formula & symmetry & method & remark & net magnetization [μB per atom] & experiment \\
\hline
Ba2TiReO6 & #166 & r2SCAN+U & - & 0.00 & - \\
CaIr$_2$B$_2$ & Fddd & PBE & - & 0.00 & - \\
Pb2MnWO6 & R-3 & r2SCAN+U & - & 0.00 & - \\
HfVF$_6$ & R$\bar{3}$ & r2SCAN+U & - & 0.00 & - \\
CaFeH$_4$ & Cmcm & PBEsol & the magnetic order is undecided & 0.05 & - \\
RbAgO$_2$ & Cmcm & r2SCANh & - & 0.00 & - \\
HfCoCuAl & P3m1 & r²SCAN & - & 0.26 & - \\
Mn$_2$O$_3$(OH) & P2$_1$ & r2SCAN+U & - & 1.00 & - \\
Ag$_3$SbTe$_3$ & R3c & r2SCAN+rVV10 & - & 0.00 & - \\
VCo$_4$Be$_5$ & P4/mmm & r²SCAN & - & 0.14 & - \\
KCuMn3S4 & Cmme & r²SCAN & - & 1.67 & - \\
K$_2$MnVO$_4$ & I$\bar{4}$ & r²SCAN & the magnetic order is undecided & 0.00 & - \\
NaBF4 & I41/a & PBE & - & 0.00 & - \\
Bi$_2$NiMnO$_6$ & I4/m & PBE & - & 0.50 & Bi2NiMnO6 (C2): saturation moment per atom 0.4 μB (bulk) \\
Ra4CrO5 & Cmcm & r2SCAN+U+rVV10 & - & 0.00 & - \\
Rb2Ba4S5 & P2/m & r2SCAN+rVV10 & - & 0.00 & - \\
ordered Na$_{0.5}$Li$_{0.5}$BeN & I4/mcm & HSE06 & - & 0.00 & - \\
Ag2HgSnS4 & P2/m & r2SCAN+rVV10 & - & 0.00 & - \\
Cs$_4$EuMgTe$_4$ & I222 & PBE & - & 0.70 & - \\
Rh$_2$GeTe$_2$ & P$\bar{3}$m1 & r2SCAN+rVV10 & - & 0.00 & - \\
PmMg9Cd6Bi11 & P1 & r²SCAN & 4f moments left out & 0.00 & - \\
ScAgSi & P$\bar{6}$2m & r²SCAN & - & 0.00 & - \\
CsTlSn$_2$Se$_6$ & P$\bar{3}$1m & HSEsol & - & 0.00 & - \\
LiMgSbO4 & Imma & r²SCAN & - & 0.00 & - \\
Th2OsI2 & #166 & r2SCAN+rVV10 & - & 0.00 & - \\
Cs$_2$CoO$_3$ & Cmce & r2SCAN+U & - & 0.00 & - \\
Y$_3$Np$_2$Au$_2$In$_4$ & Pbam & r²SCAN & the magnetic order is undecided & 0.82 & - \\
K$_2$Ta$_3$Se$_9$ & Cm & r²SCAN & - & 0.00 & - \\
HfSi$_2$N$_4$ & I$\bar{4}$ & PBE & - & 0.00 & - \\
NbMo4SiB2 & I4/mcm & r²SCAN & - & 0.00 & - \\
WIr5P & P4/mmm & r²SCAN & - & 0.00 & - \\
KHg$_2$ & P$\bar{6}$2c & r²SCAN & - & 0.00 & - \\